formula; symmetry; theory; remark; formation energy from the elements [eV/atom]
AlPdLa; P-6m2; AM05; -; -0.7
AlPd2Ti; P63/mmc; MS-B86bl; doubtful: it includes the strain energy of another functional's geometry; -0.8
Cu2Zr2GeSiSb2; P-4m2; r2SCAN+SOC; -; -0.4
TaRuFeIn; F-43m; N12; -; -0.2
CdCs2Se2; Ibam; MS0; doubtful: it includes the strain energy of another functional's geometry; -1.1
RbGaBiH; P3m1; HSE06; -; -0.3
Cu4Ag3Sn3; P3m1; PBEsol; -; 0.1
RuSnPb; Ima2; PBEsol; -; 0.0